Calculated properties

Calculations on SrSbO3 (C2/m) (on the lattice of SrBiO3) with GGA-PBEsol yield a lowest photon energy hν with α ≥ 10 μm⁻¹ of 1.752 eV, an optical reflectance for 589 nm light of 34.19 %, a refractive index at 589 nm of 2.438, a k (589 nm) of 1.732, a refractive index at 193 nm of 1.803 and a k (193 nm) of 1.160.
Calculations on TlAlPo2 (I4/mcm) (ε_biax = +3% in the (001) plane) with HSE06 yield a lowest photon energy hν with α ≥ 10 μm⁻¹ of 1.931 eV, an optical reflectance for 589 nm light of 36.38 %, a refractive index at 589 nm of 3.916, a k (589 nm) of 0.675, a refractive index at 193 nm of 1.451 and a k (193 nm) of 2.221.
Calculations on NaSeO4 (P-1) with DD-r2SCANH yield a lowest photon energy hν with α ≥ 10 μm⁻¹ of 8.948 eV, an optical reflectance for 589 nm light of 4.621 %, a refractive index at 589 nm of 1.548, a k (589 nm) of 0.000, a refractive index at 193 nm of 1.665 and a k (193 nm) of 0.000.
With GGA-PBEsol, we obtain for Na2CdBr4 (Cmmm) (ε_[001] = -2.25%, uniaxial) a lowest photon energy hν with α ≥ 10 μm⁻¹ of 4.196 eV, an optical reflectance for 589 nm light of 10.91 %, a refractive index at 589 nm of 1.987, a k (589 nm) of 0.000, a refractive index at 193 nm of 2.420 and a k (193 nm) of 1.283.
Calculations on LiCu3ZrTe4 (P-43m) ([001], [110] shear strain component = +3.6%) with LAK yield a lowest photon energy hν with α ≥ 10 μm⁻¹ of 2.209 eV, an optical reflectance for 589 nm light of 34.36 %, a refractive index at 589 nm of 3.819, a k (589 nm) of 0.226, a refractive index at 193 nm of 2.204 and a k (193 nm) of 1.782.
Calculations on InPbGaF6 (P312) (cell parameters taken from InCdGaF6) with HSE06 yield a lowest photon energy hν with α ≥ 10 μm⁻¹ of 4.131 eV, an optical reflectance for 589 nm light of 7.747 %, a refractive index at 589 nm of 1.771, a k (589 nm) of 0.000, a refractive index at 193 nm of 1.756 and a k (193 nm) of 0.653.
Calculations on Sb2S3 (P21/m) with r2SCANh yield a lowest photon energy hν with α ≥ 10 μm⁻¹ of 1.926 eV, an optical reflectance for 589 nm light of 45.86 %, a refractive index at 589 nm of 5.017, a k (589 nm) of 0.930, a refractive index at 193 nm of 1.352 and a k (193 nm) of 2.051. In the lab, Sb2S3 (amorphous) shows a refractive index of 2.943 (at 800 nm, ellipsometry).
With r2SCAN0, we obtain for Al2B6N5P3 (P3m1) (+1% uniaxial strain along [1-100]) a lowest photon energy hν with α ≥ 10 μm⁻¹ of 5.079 eV, an optical reflectance for 589 nm light of 17.78 %, a refractive index at 589 nm of 2.458, a k (589 nm) of 0.000, a refractive index at 193 nm of 3.094 and a k (193 nm) of 0.541.
With GGA-PBEsol, we obtain for LuAlB2O6 (R-3) (ε_biax = +0.8% in the (0001) plane) a lowest photon energy hν with α ≥ 10 μm⁻¹ of 6.160 eV, an optical reflectance for 589 nm light of 9.736 %, a refractive index at 589 nm of 1.907, a k (589 nm) of 0.000, a refractive index at 193 nm of 2.561 and a k (193 nm) of 0.213.
Calculations on Au2ZnSiS3Se (Cm) with r²SCAN yield a lowest photon energy hν with α ≥ 10 μm⁻¹ of 2.689 eV, an optical reflectance for 589 nm light of 26.93 %, a refractive index at 589 nm of 3.128, a k (589 nm) of 0.290, a refractive index at 193 nm of 2.083 and a k (193 nm) of 1.753.
Calculations on In3Al2PSb4 (C2) with sX-LDA yield a lowest photon energy hν with α ≥ 10 μm⁻¹ of 1.721 eV, an optical reflectance for 589 nm light of 44.23 %, a refractive index at 589 nm of 4.298, a k (589 nm) of 1.661, a refractive index at 193 nm of 0.831 and a k (193 nm) of 2.144.
With r2SCAN+D3(BJ), we obtain for As2SSe2 (C2/m) (remark: doubtful) a lowest photon energy hν with α ≥ 10 μm⁻¹ of 1.274 eV.
Calculations on Kr (Im-3m) with QSGW yield a lowest photon energy hν with α ≥ 10 μm⁻¹ of 12.74 eV, an optical reflectance for 589 nm light of 2.162 %, a refractive index at 589 nm of 1.345, a k (589 nm) of 0.000, a refractive index at 193 nm of 1.384 and a k (193 nm) of 0.000. Measurements on Kr (solid, Fm-3m) find a refractive index of 1.367 (at 589 nm, 67 K).
Calculations on IrAsTe (Pca21) with r²SCAN yield a lowest photon energy hν with α ≥ 10 μm⁻¹ of 1.918 eV, an optical reflectance for 589 nm light of 47.81 %, a refractive index at 589 nm of 5.357, a k (589 nm) of 0.800, a refractive index at 193 nm of 1.596 and a k (193 nm) of 2.647.
Calculations on SiC (P3m1) ([11-20], [0001] shear strain component = +0.75%) with HSE06 yield a lowest photon energy hν with α ≥ 10 μm⁻¹ of 5.714 eV, an optical reflectance for 589 nm light of 18.41 %, a refractive index at 589 nm of 2.503, a k (589 nm) of 0.000, a refractive index at 193 nm of 3.618 and a k (193 nm) of 0.527. When unstrained SiC (phase not stated) is measured, the refractive index is 2.654.
Calculations on SeO2 (P42/mbc) ([110], [001] shear strain component = +2.25%) with HSE06+D3(BJ) yield a lowest photon energy hν with α ≥ 10 μm⁻¹ of 5.448 eV, an optical reflectance for 589 nm light of 11.32 %, a refractive index at 589 nm of 2.014, a k (589 nm) of 0.000, a refractive index at 193 nm of 2.765 and a k (193 nm) of 1.185. In experiments on unstrained SeO2 (P42/mbc), the refractive index is 1.76 (at 589 nm).
Calculations on ZnSc2SnO6 (R3) (on the lattice of ZnIn2SnO6) with GGA-PBEsol yield a lowest photon energy hν with α ≥ 10 μm⁻¹ of 3.809 eV, an optical reflectance for 589 nm light of 15.78 %, a refractive index at 589 nm of 2.318, a k (589 nm) of 0.000, a refractive index at 193 nm of 2.196 and a k (193 nm) of 1.192.
With HSE06, we obtain for Sn2BiGaSe2S3 (Cm) a lowest photon energy hν with α ≥ 10 μm⁻¹ of 1.772 eV, an optical reflectance for 589 nm light of 46.86 %, a refractive index at 589 nm of 5.147, a k (589 nm) of 0.978, a refractive index at 193 nm of 1.348 and a k (193 nm) of 2.030.
Calculations on Ag2Li2TiS4 (I-42m) (+2% axial strain along [001] at fixed cross-section) with HSE06 yield a lowest photon energy hν with α ≥ 10 μm⁻¹ of 3.385 eV, an optical reflectance for 589 nm light of 16.76 %, a refractive index at 589 nm of 2.386, a k (589 nm) of 0.000, a refractive index at 193 nm of 1.365 and a k (193 nm) of 0.844.
With r2SCANh, we obtain for SrPbSn2O6 (I-42m) (ε_biax = +3% in the (100) plane) a lowest photon energy hν with α ≥ 10 μm⁻¹ of 4.312 eV, an optical reflectance for 589 nm light of 13.55 %, a refractive index at 589 nm of 2.165, a k (589 nm) of 0.000, a refractive index at 193 nm of 2.273 and a k (193 nm) of 1.074.
Calculations on BeMnS2 (I-42d) (at 4.5 GPa) with GGA-PBEsol yield a lowest photon energy hν with α ≥ 10 μm⁻¹ of 1.727 eV, an optical reflectance for 589 nm light of 35.30 %, a refractive index at 589 nm of 3.383, a k (589 nm) of 1.306, a refractive index at 193 nm of 2.091 and a k (193 nm) of 1.206.
Calculations on SiH4 (C2/c) (pressurized to 8 GPa) with rev-vdW-DF2 yield a lowest photon energy hν with α ≥ 10 μm⁻¹ of 5.705 eV, an optical reflectance for 589 nm light of 12.45 %, a refractive index at 589 nm of 2.091, a k (589 nm) of 0.000, a refractive index at 193 nm of 3.484 and a k (193 nm) of 1.163.
Calculations on B8N2AsP3Sb2 (C2) with r2SCANh yield a lowest photon energy hν with α ≥ 10 μm⁻¹ of 3.426 eV, an optical reflectance for 589 nm light of 28.38 %, a refractive index at 589 nm of 3.280, a k (589 nm) of 0.000, a refractive index at 193 nm of 3.042 and a k (193 nm) of 2.818.
Calculations on monoclinic InNbO4 (ε_[010] = +0.5%, uniaxial) with evGW@r2SCAN yield a lowest photon energy hν with α ≥ 10 μm⁻¹ of 5.796 eV, an optical reflectance for 589 nm light of 12.53 %, a refractive index at 589 nm of 2.096, a k (589 nm) of 0.000, a refractive index at 193 nm of 3.205 and a k (193 nm) of 0.799.